Compound, Space group, Case, Theory, Remark, Result
otherwise clean Ge(001)-2×1, -, "reaction SiCl3* → SiCl2* + Cl* (decomposition of an adsorbed fragment; the group's Cl moves to a surface Ge atom that is bonded to its site, and its Si atom bonds to a surface Ge atom that is bonded to its site) at neighbouring atoms of two dimers in one row (Ge-SiCl3 and Ge-Cl), 2.56 nm² cell", RPBE//r2SCAN+rVV10, not checked against measurements, ΔE to the best-site product found 0.02 eV
"hydrogenated amorphous silicon, with 10% H (modelled as H12Si108)", -, "one Kr atom, at one cell's lowest site, centred 2.57 Å from the nearest atom of the undisturbed glass, closest contact Kr to H 2.68 Å", r2SCAN on r2SCAN+rVV10 geometries, not checked against measurements; a learned potential made the glass, "dissolution energy (referenced to the free gas, negative if favorable) 0.05 eV"
Mo((CH3)3CN)(N(CH3)2)2 adsorbed on Mo/Si-terminated tetragonal MoSi2(110), -, -, rev-vdW-DF2, -, minimum bond length from adsorbed-species molybdenum to surface silicon 2.39 Å; nearest-neighbour distance from adsorbate Mo to surface Mo 3.03 Å; minimum bond length from adsorbed-species hydrogen to surface molybdenum 2.11 Å; minimum bond length from adsorbed-species nitrogen to surface molybdenum 2.26 Å; longest C-C bond length in the adsorbate 1.54 Å; longest molybdenum-nitrogen bond length in the adsorbate 2.15 Å
wet chemical oxidation of the Si-Sn bond in SiGeSn (cluster model SiH₂(OH)-SnH₃) by aqueous H₂O₂, -, "extra explicit H2O: 3, etchant: 1 mol/L, reaction type: multistep oxidation", LC-ωPBE-D3(BJ)/SMD//B3LYP-D4, this method missed its lab check, Gibbs free energy barrier at 25 °C (largest rise from the reactants or any preceding minimum) 91.0 kJ mol⁻¹; common logarithm of the transition-state theory (TST) rate per bond per second in 1 molar etchant at 25 °C -3.1
HCOOH* → COOH* + H* on Rh(111) already carrying 9.9 × 10¹⁴ F adatoms/cm², -, 1.01 nm² of surface per periodic cell, r2SCAN+rVV10//rev-vdW-DF2, "the same calculation in rev-vdW-DF2 missed its lab check on clean surfaces' barriers; the barrier may be too high, as the path starts above the reactants' lowest state; the slab's lower magnetic state isn't used", "intrinsic activation energy of the surface step, from the adsorbed reactant 1.07 eV; transition-state energy relative to the separately adsorbed products 0.81 eV"
clean Si(111)-(2×2) adatom reconstruction, -, "reaction GeH3CH3(g) → GeH2CH3* + H* (dissociative adsorption; GeH2CH3 goes to the Si rest atom and H to the Si adatom) at an adatom and the nearest rest atom (bare Si and bare Si), cell cross-section 1.54 nm² parallel to the surface", r2SCAN+rVV10, -, d(Ge–Si) at the TS (bond formed) 2.87 Å; d(H–Si) at the TS (bond formed) 1.77 Å; d(Ge–H) at the TS (bond cleaved) 1.78 Å; lower-bound estimate of the transition structure's imaginary frequency 352 cm^-1
"TaN(100) (cubic, clean, distorted)", -, "C atom (bonded to 3 H and N; C-N 1.44 Å; one of 7 alike) of intact adsorbed Sn(NMe2)4, adsorbate coverage of 0.65 per nm²", RPBE ΔSCF on r2SCAN+rVV10 geometries, "not checked against measurements; the thin slab distorts; the surface is metastable, as it has a lower form; the slab is probably too thin, so it may be 0.4 eV off; at best metastable, as a reacted form is lower", vacuum-referenced C 1s binding-energy shift (using the adsorbate-free surface work function) relative to C bonded to 3 H and N in gaseous Sn(NMe2)4 -1.44 eV
substitutional nitrogen impurity (N_O) in amorphous In-Ga-Zn-O of composition In:Ga:Zn = 2:2:1, -, average of 3 substituted O sites with 1 In and 2 Ga neighbors, hybrid DFT (HSE06), "a learned potential made the glass; not checked against measurements, and a related check on crystals missed; the RPA puts such levels lower in energy", (+/-) charge transition level below the CBM 0.77 eV
amorphous In-Ga-Zn-O (In:Ga:Zn = 4:1:1), -, "In atom (bonded to 5 O; 3.50 Å from the defect) at an O vacancy holding one H (charge -1; as H on metal; the missing O was bonded to 4 In; nearest metals In at 1.9 Å, In at 1.9 Å, In at 2.2 Å, In at 2.7 Å and In at 3.9 Å)", DFT (r2SCAN), "such values missed their lab check, which had only other elements; a learned potential made the glass; it may ionize in a larger cell; metals trap two of the electrons, and in HSE06 such forms are almost never as stable as charge +1", quadrupole coupling constant C_Q of ¹¹⁵In 255 MHz; electric-field-gradient (EFG) asymmetry η 0.23
amorphous ternary oxide containing gallium and zinc in a mole ratio of 2 to 1, -, "Zn atom (bonded to 4 O; to 5 O without the defect; 2.46 Å from the defect) at an O vacancy holding two H (charge 0; as two H on metals; the missing O was bonded to 2 Ga and 2 Zn; nearest metals Ga at 2.2 Å, Ga at 2.4 Å, Zn at 2.5 Å, Zn at 2.6 Å and Ga at 3.6 Å)", DFT (r2SCAN), not checked against measurements; a learned potential made the glass; with the core hole its sign may differ, initial-state chemical shift of the Zn 1s binding energy from its mean in the defect-free film 0.53 eV; initial-state Zn 1s core-level binding energy shift relative to the same atom in the defect-free structure 0.41 eV
amorphous Ga-Zn oxide (Ga:Zn = 5:1), -, "Ga atom (with a share of the trapped electrons; neighbours O at 1.89, 1.95, 2.01 and 2.06 Å; nearest metal Ga at 2.48 Å; 1.63 Å from the defect) at an O vacancy with one H 2.9 Å away (charge -1; as H on metal; the missing O was bonded to 3 Ga; the metals nearest to the vacant site are Ga at 1.6 Å, Ga at 1.6 Å, Ga at 2.1 Å, Ga at 3.4 Å and Ga at 3.4 Å)", DFT (r2SCAN), such values missed their lab check; a learned potential made the glass; metals trap two of the electrons, gallium-71 quadrupolar coupling C_Q 19.8 MHz; electric-field-gradient (EFG) asymmetry η 0.71
Ga–N bond cleavage in Ga(OH)₂(H₂O)-NHGa(OH)₂(H₂O) (a cluster model of GaN) by HF together with H₃O⁺ in aqueous solution, -, "with 3 extra waters treated explicitly, 1 mol L⁻¹ preassembled etchant, metal first coordinates the incoming group", LC-ωPBE-D3(BJ)/SMD//B3LYP-D4, "this method missed its lab check; no saddle was found, so a constrained structure stands in for it; includes the metal's uptake of water; the metal may hold too few waters; forms with a further bridge, which can be much lower, were left out", "ΔG of TS2 vs. separated reactants (Ga–N cleavage, 25 °C) 7.2 kJ mol⁻¹"
"aqueous conversion of [NiI2(H2O)4] (octahedral, triplet) to [NiI2(H2O)3] (square pyramidal, triplet)", -, balanced with H2O(l), r2SCAN-D4/SMD//B3LYP-D4 with no outer waters, not checked against measurements, "standard Gibbs energy change (ΔG°, 25 °C) 23.1 kJ mol⁻¹"
CuAl₂ (copper dialuminide), I4/mcm, "interstitial N paired with Mn substituting for Cu, θ structure, 96-site cell, d = 5.69 Å, no host atom neighbouring both, N with 4 Al neighbours", PBEsol on rescaled r2SCAN geometries, not checked against measurements; the functionals find different magnetic states, binding energy (positive for attraction) -0.014 eV
zinc-blende SiGe, F-43m, "Ir on Si's site, an ordered alloy, charge 0, spin 1/2, about C3v symmetry, nucleus: Si with 4 Ge at 2.40 Å, 6.9 Å from the atom with the most spin, mean of 3 alike", r2SCAN on HSE06 geometries, the isotropic part lacks core polarization, ²⁹Si isotropic hyperfine coupling constant -3.59 MHz; A_dip(²⁹Si) (A∥ = A_iso + 2A_dip) -0.46 MHz
amorphous In-Ga-Zn oxide (In:Ga:Zn = 3:1:1), -, "Ga atom (bonded to 5 O; 3.67 Å from the defect) at an O vacancy with one H 3.6 Å away (charge -1; as H on metal; the missing O was bonded to 3 In; the metals nearest to the vacant site are Ga at 1.7 Å, In at 1.7 Å, In at 2.3 Å, In at 3.1 Å and In at 3.1 Å)", HSE06 on r2SCAN geometries, "such values missed their lab check; a learned potential made the glass; it may ionize in a larger cell; metals trap two of the electrons, and in HSE06 such forms are almost never as stable as charge +1; the sign means little, as η is near 1", gallium-71 quadrupolar coupling C_Q 7.0 MHz
Al₃Sc (scandium trialuminide), Pm3̄m, "vacancy-assisted beryllium migration, Al-site species + V_Al pair, chemical-potential range cut off by elemental precipitation or spontaneous vacancies, stability against other compounds not imposed", PBEsol on r2SCAN geometries, the same calculation in r2SCAN missed its lab check; diffusion in real samples may be far faster, Q with thermal equilibrium vacancies (Al-rich limit) 2.68 eV; Q with thermal equilibrium vacancies (Sc-rich limit) 2.04 eV
GeTe (germanium telluride), R3m, "polar rhombohedral structure, uniaxial tension along [21̄1̄0], other stresses relaxed", DFT (r2SCAN), past the first instability in r2SCAN, deformation energy ΔE at 20% strain in tension 171.7 meV per atom; deformation energy ΔE at 22.5% strain in tension 203.6 meV per atom; deformation energy ΔE at 25% strain in tension 234.9 meV per atom; deformation energy ΔE at 27.5% strain in tension 264.9 meV per atom
m-zirconium dioxide, -, "nearest-neighbor Hf_Zr–Mg_Zr pair, charge -1, spin 1/2, about C1 symmetry, nucleus: O with 1 Hf at 2.05 Å and 2 Zr at 2.08 to 2.21 Å, 2.68 Å from the atom with the most spin", hybrid DFT (HSE06), this charge is never the stable one, ¹⁷O HFC principal value Aii (lowest in magnitude) -2.53 MHz; ¹⁷O HFC principal value Aii (second largest in magnitude) -2.93 MHz; ¹⁷O HFC principal value Aii (greatest in magnitude) -30.9 MHz; core-polarization contribution to the ¹⁷O isotropic hyperfine coupling constant 7.83 MHz
N at a subsurface interstitial site of the Al/Ni-terminated NiAl(110) surface, -, "N adlayer at 10.0 at./nm² (7 at./cell), most weakly held atom buried at its energetically preferred site no more than 2.15 Å down, rest of the layer still on the surface", rev-vdW-DF2, "the layer reconstructs the surface, and other reconstructions may be lower", signed vertical distance of N above the clean slab's top atoms -1.47 Å; d_min(N–Ni) 1.89 Å; d_min(N–Al) 1.94 Å; shortest distance from this nitrogen atom to another nitrogen atom of the layer 2.86 Å; q_Bader(N) -1.92 e
"oxygen interstitial defect in a-In-Zn-O, In/Zn = 5/1", -, "site hosting a peroxide anion at net defect charge 0, cation–O distances 1.95 Å (Zn) and 2.36 Å (In) for one atom, 2.12 Å (Zn) and 2.15 Å (In) for the other, electron chemical potential at the CBM, ½O₂ reference state", DFT (r2SCAN), "a learned potential made the glass; not checked against measurements, and a related check on crystals missed; one site in one model; includes a lasting rearrangement of the glass", defect formation energy E^f[X^q] for q = -2 -0.49 eV
gas-phase dissociation Ti(NMe2)3(O2CH) → Ti(NMe2)2(O2CH) + NMe2, -, -, ωB97M-V//ωB97X-D3(BJ), not checked against measurements, BDE(0 K) 2.76 eV
SiO2 on Si(001) (model 3), -, "Si dangling bond (backed by three Si, a centre of the Pb family) with Sb in place of the Si near the interface, 0.9 Å into the Si from interface 1", hybrid DFT (HSE06), one site in one model, "net spin moment, q = 0 0.00 μ_B; d(Sb–Si), shortest bond of the Sb atom, q = 0 2.533 Å; atomic charge of Sb in the intrinsic atomic orbital basis, charge state 0 0.06 e"
monoclinic hafnia, P2₁/c, "nearest-neighbor In_Hf–Y_Hf pair, charge -1, spin 1/2, about C1 symmetry, nucleus: O with 3 Hf at 2.06 to 2.13 Å, 2.54 Å from the atom with the most spin", hybrid DFT (HSE06), this charge is never the stable one, ¹⁷O isotropic hyperfine coupling constant -14.0 MHz; ¹⁷O dipolar hyperfine coupling T (A∥ = a_iso + 2T) -12.0 MHz; oxygen-17 quadrupole coupling constant (QCC) -1.08 MHz; EFG asymmetry (Vxx − Vyy)/Vzz 0.72; atomic spin population (Voronoi partitioning) 0.068 electrons; integrated s spin density inside the atomic PAW sphere 0.002 electrons